Simulation summary

Q: What does HSE06-D3(BJ)//r2SCAN+rVV10 give for the reaction [C4H10O3Si]H* + Hf(NMe2)4 → [C4H10O3Si]Hf(NMe2)3* + HNMe2 (Hf(NMe2)4 = tetrakis(dimethylamido)hafnium) at a full inhibitor layer of butyltrihydroxysilane (bound by Si(nBu)(OH)3 + OH* → SiC4H11O3* + H2O; 4.2 per nm²), less one molecule per cell, on a-HfO2 slab with 6.7 surface OH per nm² (1.19 nm² supercell) (remark: not checked against measurements; one patch of a glass that a learned potential made; the reference layer relaxed to a lower form)?
A: The ETS − E(separated reactants) is -0.78 eV, the ETS − EIS, with the adsorbed state as initial state (IS) is 0.20 eV, the energy of the adsorbed products relative to the separated reactants is -1.83 eV and the net reaction energy with reactants and products at infinite separation is -1.31 eV.

Q: What does r2SCAN+rVV10 give for the reaction Ru(tmm)(CO)3 → Ru(tmm)(CO)2* + CO* (Ru(tmm)(CO)3 = tricarbonyl(trimethylenemethane)ruthenium) at a full inhibitor layer of butyl(dimethylamino)dimethylsilane (bound by SiMe2(nBu)(NMe2) → SiC8H20N* + ½ H2; 1.9 per nm²), less one molecule per cell, on clean Ru(0001) (1.57 nm² supercell) (remark: not checked against measurements)?
A: The ETS − E(separated reactants) is -3.80 eV, the ETS − EIS, with the adsorbed state as initial state (IS) is 0.17 eV, the ΔE‡ shift of the TS level by the inhibitor (inhibited − uninhibited, best site on each) is 0.14 eV and the energy of the adsorbed products relative to the separated reactants is -3.82 eV.

Task: estimate the r2SCAN+rVV10 result for the reaction [C8H17S]* + RuO4 → [C8H17S]ORuO3* at a full inhibitor layer of 1-octanethiol (bound by OctSH → C8H17S* + ½ H2; 6.1 per nm²) on bare Cu(111) (1.48 nm² cell) (remark: not checked against measurements; from a constrained structure, not a true saddle; the top may be a constrained point on the way into the layer).
Answer: ETS − E(separated reactants) 1.36 eV

Q: What does r2SCAN+rVV10 give for the reaction Hf(NMe2)4 → C8H23HfN4* + H* (by C-H scission; Hf(NMe2)4 = tetrakis(dimethylamido)hafnium) at a full inhibitor layer of acetone (bound by acetone → C3H5O* + ½ H2; 4.7 per nm²) on clean W(110) (1.48 nm² supercell) (remark: not checked against measurements; an unconfirmed saddle)?
A: The ETS − E(separated reactants) is 1.12 eV, the ETS − EIS, with the adsorbed state as initial state (IS) is 1.92 eV and the ΔE‡ shift of the TS level by the inhibitor (inhibited − uninhibited, best site on each) is 4.74 eV.

Q: What does r2SCAN+rVV10 give for the reaction [C4H9S]* + InCp → C5H5* + [C4H9S]In (InCp = (cyclopentadienyl)indium) at a full inhibitor layer of butanethiol (bound by BuSH → C4H9S* + ½ H2; 5.6 per nm²) on bare TiN(100) (1.78 nm² cell) (remark: not checked against measurements; from a constrained structure, not a true saddle; the reference layer relaxed to a lower form)?
A: The ETS − E(separated reactants) is 3.33 eV and the ETS − EIS, with the adsorbed state as initial state (IS) is 3.60 eV.

Q: What does optB88-vdW//r2SCAN+rVV10 give for the reaction [C6H5O]* + MoO2Cl2 → Cl* + [C6H5O]MoO2Cl at a full inhibitor layer of phenol (bound by phenol + OH* → C6H5O* + H2O; 4.1 per nm²), less one molecule per cell, on a-SiO2 slab with 4.1 surface OH per nm² (1.45 nm² supercell) (remark: not checked against measurements; one patch of a glass that a learned potential made; the slab has a lower form)?
A: The ETS − E(separated reactants) is 1.22 eV, the ETS − EIS, with the adsorbed state as initial state (IS) is 1.87 eV, the energy of the adsorbed products relative to the separated reactants is 0.25 eV and the net reaction energy with reactants and products at infinite separation is 0.93 eV.